Calculated properties

ωB97M-V/SMD//B3LYP-D4 with no outer waters predicts that the [Hg(C2H8N2)2]2+ cation in aqueous media (roughly tetrahedral, singlet, ligand bound by 4 amine N; ligand, in any protonation state: ethylenediamine) has a HOMO energy of -10.233 eV, a LUMO level (possibly a diffuse orbital) of 0.367 eV, a solvation free energy (continuum model) of -769.8 kJ mol⁻¹ and a dipole moment in the center-of-mass frame of 0.09 D.

HSE06 on r2SCAN geometries predicts that a Ga atom (bonded to 4 O at 1.84 to 1.93 Å) in a-In–Ga–Zn–O with cation ratio In:Ga:Zn = 1:4:1 (defect-free, quenched sample 4) (remark: such values missed their lab check; a learned potential made the glass; the sign means little, as η is near 1) has a ⁷¹Ga quadrupolar coupling constant C_Q of -17.0 MHz.

ωB97M-V//PBE0-D3(BJ) gives the gas-phase reaction [AlCl2(OAc)]2 → 2 AlCl2(OAc) (remark: not checked against measurements) a Gibbs free energy change of the reaction at 700 K and 1 bar of 17 kJ mol⁻¹.

DFT-r2SCAN gives an O atom (bonded to 3 In and 1 Zn; 3.52 Å from the defect) at interstitial H (charge -1; as a hydroxyl; nearest metals In at 2.3 Å, Zn at 2.5 Å, In at 2.5 Å, In at 2.7 Å and Zn at 3.0 Å) in a-In–Ga–Zn–O with cation ratio In:Ga:Zn = 5:1:3 (remark: not checked against measurements; a learned potential made the glass; metals trap two of the electrons, and in HSE06 such forms are almost never as stable as charge +1; includes a lasting rearrangement of the glass; without the cell's charged background, about 0.2 eV higher per unit of positive charge; with the core hole its sign may differ) an initial-state O 1s core-level binding energy shift relative to the O average in the defect-free film of 0.16 eV and an O 1s BE shift (initial state only, same atom, defective minus pristine) of 0.07 eV.

DD-PBE0 on HSE06 geometries gives an As_Ge-Si_Ge pair in rutile germanium(IV) oxide (P42/mnm) (charge 0, spin 1/2, about C2v symmetry, nucleus: Ge with 6 O at 1.86 to 1.91 Å, 3.48 Å from the atom with the most spin, mean of 2 alike) (remark: this charge is never the stable one) a germanium-73 quadrupole coupling constant (QCC) of 18.4 MHz and a Voronoi spin population of the atom of 0.005 electrons.

PBEsol + Kubo-Greenwood predicts that a random distribution of Hf on the Al sublattice of ruthenium monoaluminide (Pm-3m) (11.8 per 100 lattice sites, or 24% of the Al sites, atoms at rest, averaged over directions) has an electrical resistivity in the T → 0 limit of 41.7 μΩ-cm and a ρ_res/c (c = defect concentration) of 3.5 μΩ cm per % of sites.

CCSD(T)//ωB97X-D3(BJ) gives the gas-phase dissociative electron attachment e⁻ + MoCpF2 → MoCpF + F⁻ (remark: not checked against measurements; a ground state's spin is unsure) a 0 K thermochemical threshold energy of 1.41 eV.

r2SCAN+rVV10 predicts that Pd adatom defect on a suspended 1T-ZrSe2 monolayer (remark: not checked against measurements) has an E_form (neutral, fcc Pd reference) of 0.53 eV.

transition-state theory with Eckart tunneling on r2SCAN-D4//ωB97X-D3(BJ) predicts that the gas-phase formation of ZrCl2F2 and HCl from ZrCl3F and HF by protonolysis (remark: the same calculation in ωB97M-V missed its lab check on rates) has a log10(k∞/cm³ molecule⁻¹ s⁻¹) at 100 °C of -11.0, a log10(k∞/cm³ molecule⁻¹ s⁻¹) at 200 °C of -11.4, a log10(k∞/cm³ molecule⁻¹ s⁻¹) at 300 °C of -11.6 and a log10(k∞/cm³ molecule⁻¹ s⁻¹) at 400 °C of -11.8.

HSE06 on r2SCAN geometries predicts that an In atom (bonded to 5 O and 1 H; to 6 O without the defect; 1.97 Å from the defect) at an O vacancy holding one H (charge -1; as H on metal; the missing O was bonded to 4 In; nearest metals In at 2.0 Å, In at 2.1 Å, In at 2.3 Å, In at 2.4 Å and In at 3.8 Å) in In-Ga-O in the amorphous phase (In:Ga at. ratio 1:1) (remark: such values missed their lab check, which had only other elements; a learned potential made the glass; it may ionize in a larger cell; metals trap two of the electrons, and in HSE06 such forms are almost never as stable as charge +1) has a QCC C_Q for In-115 of -266 MHz.

DD-RSH-CAM predicts that vanadium on the Zn site in MgZnSe2 (P-4m2) (an ordered alloy) (remark: this method missed its lab check on levels) has a spectral width of the emission at T = 300 K (e⁻ capture, initial q = +1) of 0.42 eV.

DFT-r2SCAN predicts that the Tc_In defect in zinc-blende indium monophosphide (in its lowest form at each charge) has a charge-state +2 relaxation volume, Fermi level pinned to the valence band edge of -7.7 Å3, a relaxation volume ΔV_rel of the +2 charge state, Fermi energy at the conduction band edge of 19.7 Å3, a strain derivative of the defect formation energy, dE_f/dε, for biaxial tension in the (001) plane, q = +2, EF at the VBM of 30 meV/% and a formation energy strain slope, uniaxial tension ∥ [110], q = +2, EF − E_VBM = 0 of 15 meV/%.